First-principles data

Within WC+SOC, RhCo (Pm-3m) is found to have a density of states within about 0.2 eV of the Fermi energy of 1.570 states/eV per atom, a mean Fermi velocity ⟨v_F⟩ of 2.810 10⁵ m/s and a largest on-site spin moment of 2.096 Bohr magnetons.